Calculated properties

Crystal  Symmetry  Method  Bulk modulus [GPa]
Mn₃Sc₂Si  P6₃/mmc  r2SCAN meta-GGA  78